When Ge₂SbAsSe₅ in P3m1, trigonal is calculated with DFT (PBE) (remark: doubtful: the gap is so narrow that the bands may be inverted), the electron band mass is 0.43 m0.
We ran DFT (PBE) on the silver copper germanide Ag₂CuGe in P3m1, trigonal (under 5 GPa pressure) and found that its V/N is 15.8 Å³ per atom.
We ran GLLB-SC on the magnesium zinc oxide MgZnO₂ in P3m1, trigonal (+2% isotropic strain within the (0001) plane) (remark: doubtful) and found that its directionally averaged hole effective mass (harmonic mean) is 0.852 m0.
We ran PBE+D3(BJ) on InB₇N₈ in Cmm2, orthorhombic and found that its electron band mass is 0.74 m0.
We ran rev-vdW-DF2 on WTa₃Se₂Te₆ in P3m1, trigonal and found that its crystallographic density D_x is 8.948 g/cm³, its mean NN distance is 2.727 Å, its lattice parameter a is 3.582 Å, its lattice constant c is 27.56 Å and its mean Ta-site bond distance (CN = 6) is 2.764 Å.
We ran rigid-ion Morse (force field) on titanium orthosilicate in Cmmm, orthorhombic (-3% isotropic strain within the (001) plane) and found that its V/N is 9.0 Å³ per atom.
When C14 TiMn₂ (-1.2% isotropic strain within the (0001) plane) is calculated with DFT (PBE), the net magnetic moment μ is 0.22 μB/atom.
In experiments on BiOI (P4/nmm), the smallest direct gap is 1.94 eV (298 K, optical absorption). When tetragonal bismuth(III) oxyiodide in P4/nmm, tetragonal is calculated with DFT (LDA), the calculated minimum vertical band gap is 1.766 eV.
We ran DFT (PBE) on the tin tungsten selenide SnWSe₅ in I4mm, tetragonal and found that its V/N is 47.5 Å³ per atom.
When intermetallic MnFe₂Co in P2/m, monoclinic (+1% isotropic strain within the (001) plane) is calculated with PET-OMat-S (machine-learned potential), the strain-induced change in total energy is 2.020 meV/atom and the average in-plane stress (tensile positive) is 2.697 GPa.
We ran DFT (r2SCAN) on the titanium chromium molybdenum nitride Ti₄CrMoN₆ in C2/m, monoclinic (+3.6% uniaxial strain parallel to [100]) and found that its net magnetic moment μ is 0.22 μB/atom.
As measured, HgS (cinnabar, P3121) has a longitudinal speed of sound of 2.4 km/s and a transverse speed of sound of 1.27 km/s. As measured, HgS (phase not stated) has a Debye temperature of 152 K (calorimetric, extrapolated to 0 K). When beta-HgS in F-43m is calculated with DFT (r2SCAN), the isotropic aggregate V_P is 3.239 km s⁻¹, the isotropic aggregate V_S is 1.397 km s⁻¹ and the Debye temperature Θ_D from the average sound velocity is 158.6 K.